According to DD-r2SCAN + one-dimensional multiphonon theory with HSE06 coupling, the Si-Si pair (Si_Hf–Si_Hf) in monoclinic HfO₂ (P2₁/c) (net spin moment: 1 μB for charge +1, 0 μB for charge 0) (remark: the host also self-traps holes; from an extrapolated curve; such values missed their lab check badly, and real capture can be far faster) has a hole trapping cross-section at 300 K, direct multiphonon mechanism, trap charge 0 before capture of 2.4e-15 cm². At the DD-r2SCAN + one-dimensional multiphonon theory with HSE06 coupling level, the vacancy-La pair (V_O–La_Zr) in hafnium zirconium oxide (HfZrO₄) (Pc) (O site, CN = 1 Hf + 2 Zr, ⟨d⟩ = 2.11 Å, M = 0 μB (q = +1) and 1 μB (q = 0)) (remark: such values missed their lab check badly, and real capture can be far faster) shows a σn (direct multiphonon, 300 K, q = +1) of 7.9e-16 cm².